crystal, space group, system, functional, result
Hf₄SiP, P4/mcc, "vanadium-on-hafnium substitution, 1 in 16", r2SCAN, lattice constant a 6.394 Å; lattice constant c 5.210 Å; mean distance from the doped site to its 15 nearest neighbours 3.093 Å; change in volume per atom -1.695 %
Zr₆SiSb₂, P31m, "niobium-on-zirconium substitution (12-fold site), 1 in 18", r2SCAN, lattice constant a 7.543 Å; lattice constant c 3.934 Å; mean distance from the doped site to its 12 nearest neighbours 3.079 Å; change in volume per atom -0.904 %
CoFe₂, P3̄m1, "gallium-on-cobalt substitution, 1 in 9", PBEsol, lattice constant a 3.967 Å; lattice constant c 2.437 Å; mean distance from the doped site to its 8 nearest neighbours 2.472 Å; change in volume per atom 0.319 %
VBiMnO₅, P1̄, "molybdenum-on-vanadium substitution, 1 in 4", HSE06, lattice constant a 5.411 Å; lattice constant b 7.015 Å; lattice constant c 7.025 Å; mean distance from the doped site to its 4 nearest neighbours 1.821 Å; change in volume per atom 0.988 %
Hf₅C₃Sn₂, C2/m, "nitrogen-on-carbon substitution (site 2 of 2), 1 in 9", r2SCAN, lattice constant a 5.754 Å; lattice constant b 3.322 Å; lattice constant c 17.12 Å; mean distance from the doped site to its 6 nearest neighbours 2.298 Å; change in volume per atom -0.584 %
Zn₃Ag₉Sr, P1̄, -, r2SCAN, lattice constant a 5.286 Å; lattice constant b 7.013 Å; lattice constant c 7.261 Å
Ni₃Co₈, C2/m, -, r2SCAN, lattice constant a 7.753 Å; lattice constant b 3.535 Å; lattice constant c 8.901 Å; density 9.164 g/cm³; mean distance to the nearest neighbour 2.447 Å; β of the conventional cell 105.8 °
MgCsH₃, R3̄m, "oxygen-on-hydrogen substitution (site 1 of 2), 11.1% O", r2SCAN, lattice constant a 6.227 Å; lattice constant c 22.26 Å; mean distance from the doped site to its 2 nearest neighbours 1.956 Å; change in volume per atom 0.628 %
TlBa₂KI₆, R3, -, r2SCAN, lattice constant a 8.871 Å; lattice constant c 23.14 Å
TlTe, C2/c, "zinc-on-thallium substitution, 1 in 16", PBEsol, lattice constant a 14.36 Å; lattice constant b 12.75 Å; lattice constant c 6.095 Å; mean distance from the doped site to its 10 nearest neighbours 3.361 Å; change in volume per atom 0.235 %
K2NiF4-type RuSr₂O₄, -, "nitrogen-on-oxygen substitution (next to 1 Ru), 1 in 20", r2SCAN, lattice constant a 3.860 Å; lattice constant c 12.81 Å; mean distance from the doped site to its nearest neighbour 1.795 Å; change in volume per atom 0.529 %
BiSbSe₂Te, P2₁/m, -, HSE06+D3, lattice constant a 7.233 Å; lattice constant b 4.150 Å; lattice constant c 10.32 Å; density 6.790 g/cm³; mean distance to the nearest neighbour 2.800 Å; β of the conventional cell 103.2 °
Pb7Se5Te2, C2/m, -, PBEsol, lattice constant a 7.584 Å; lattice constant b 4.384 Å; lattice constant c 25.18 Å
Ga₂Ni₂ScLa, P3̄m1, -, r2SCAN, lattice constant a 4.275 Å; lattice constant c 6.967 Å
InPd, Pm3̄m, "manganese-on-palladium substitution, 1 in 16", r2SCAN, lattice constant a 3.273 Å; mean distance from the doped site to its 8 nearest neighbours 2.876 Å; change in volume per atom 0.485 %
Ag₂AsOF₅, Imm2, "selenium-on-oxygen substitution, 1 in 4", HSE06, lattice constant a 6.338 Å; lattice constant b 8.089 Å; lattice constant c 6.752 Å; mean distance from the doped site to its nearest neighbour 2.326 Å; change in volume per atom 6.543 %
CoRu₃V₄, P4/mmm, -, r2SCAN, lattice constant a 2.986 Å; lattice constant c 11.74 Å; density 8.976 g/cm³; mean distance to the nearest neighbour 2.561 Å; shortest distance between two atoms 2.512 Å
Ir₅Ru₉, P3m1, "copper-on-iridium substitution (site 2 of 5), 20% Cu", r2SCAN, lattice constant a 2.707 Å; lattice constant c 30.01 Å; mean distance from the doped site to its 12 nearest neighbours 2.680 Å; change in volume per atom -1.101 %
HgCu₂GeS₃Se, Cm, "cadmium-on-mercury substitution, 1 in 4", r2SCAN, lattice constant a 7.890 Å; lattice constant b 7.873 Å; lattice constant c 6.590 Å; mean distance from the doped site to its 4 nearest neighbours 2.577 Å; change in volume per atom -0.142 %
PbB₂ZrO₆, R3̄, "bismuth-on-lead substitution, 1 in 7", r2SCAN, lattice constant a 5.064 Å; lattice constant c 16.84 Å; mean distance from the doped site to its 6 nearest neighbours 2.606 Å; change in volume per atom 0.411 %
PtS, P4₂/mmc, "silicon-on-sulfur substitution, 1 in 16", r2SCAN, lattice constant a 3.476 Å; lattice constant c 6.196 Å; mean distance from the doped site to its 4 nearest neighbours 2.313 Å; change in volume per atom 0.274 %
Ru₄NbY₃, P4/mmm, "iridium-on-ruthenium substitution (8-fold site), 1 in 16", r2SCAN, lattice constant a 3.302 Å; lattice constant c 13.61 Å; mean distance from the doped site to its 8 nearest neighbours 2.906 Å; change in volume per atom 0.186 %
LaPdGeP, P4/nmm, -, r2SCAN, lattice constant a 4.222 Å; lattice constant c 9.647 Å; density 6.740 g/cm³; mean distance to the nearest neighbour 2.523 Å; shortest distance between two atoms 2.305 Å
Sr2Rh5Sb4, Fmmm, -, r2SCAN, lattice constant a 5.902 Å; lattice constant b 10.57 Å; lattice constant c 15.60 Å